DFT results

We ran BEEF-vdW on La4AsTe3 (Cmmm) and found that its DOS within ~0.2 eV of E_F is 0.625 states/eV per atom. We ran DFT (r2SCAN) on Ta4GaSi (I422) (on the lattice of Zr4GaSi) (remark: doubtful) and found that its 300 K lattice-scattering resistivity in the basal plane is 203.6 uOhm cm, its 300 K lattice-scattering resistivity along c is 68.07 uOhm cm, its electron-phonon interaction constant lambda is 0.929 and its 300 K electron mean free path is 1.652 nm. When BeHg3S4 (P-43m) is calculated with vdW-DF3-opt2, the average volume per atom is 22.6 A^3/atom. We ran DFT (PBEsol) on AlB4N3P2 (R3m) (biaxially strained by -2% in the (0001) plane) and found that its total energy per atom referenced to zero strain is 11.77 meV atom⁻¹ and its mean biaxial stress (tension positive) is -10.45 GPa. We ran DFT (PBEsol) on Ag2LaAs2 (P-3m1) and found that its average volume per atom is 22.4 A^3/atom. We ran hybrid DFT (HSE06) on ordered Zn0.5Hg0.5S (Pmn21) (biaxially strained by +1.5% in the (001) plane) and found that its unit-cell edge length a is 4.072 Å, its b-axis length is 7.118 Å, its c is 6.661 Å, its density ρ is 5.679 g/cc, its average nearest-neighbour interatomic distance is 2.420 Å and its shortest Zn nearest-neighbour distance is 2.389 Å. We ran DFT (PBEsol) on La2TlO4F (C2/m) and found that its theoretical band gap is 1.60 eV. We ran hybrid DFT (HSE06) on Pd2GaAl2 (P-3m1) and found that its formation energy from the elements is -0.83 eV/atom. We ran N12 on Ba2ScSbO6 (Fm-3m) and found that its lowest zone-center optical phonon frequency (negative if imaginary) is 102.1 cm⁻¹, its average ε_∞ is 4.390, its directionally averaged long-wavelength refractive index is 2.095 and its optical birefringence (extraordinary minus ordinary) is 0.000. When InSb2O4Br (P4/mmm) is calculated with DFT (LDA), the lowest zone-center optical phonon frequency (negative if imaginary) is 63.66 cm⁻¹. We ran rev-vdW-DF2 on MgTe (R-3m) (+1% equibiaxial strain in (0001), other strain components zero) and found that its lowest zone-center optical phonon frequency (negative if imaginary) is 59.27 cm⁻¹. We ran BEEF-vdW on Ba2Y2O5 (C2/m) (uniaxial strain ∥ [100]: -3%) and found that its total energy per atom referenced to zero strain is 5.697 meV atom⁻¹ and its σ (uniaxial, tension positive) is -3.338 GPa.